crystal, space group, system, theory, result
Hf₂Se₁₀Sn₂Zr, #164, (0001) in-plane biaxial strain of -1%, HSE06+D3, unit-cell parameter a 3.737 Å; cell length c 31.89 Å; density 6.352 g/cm³; mean NN distance 2.670 Å; shortest Hf–neighbor distance in the first coordination shell 2.660 Å; first-shell Hf bond distance (max.) 2.661 Å
B₃InNP₃, #6, at 3 GPa, r2SCAN, unit-cell parameter a 5.618 Å; cell length b 2.654 Å; cell length c 7.380 Å; density 4.054 g/cm³; mean NN distance 1.872 Å; shortest N–neighbor distance in the first coordination shell 1.491 Å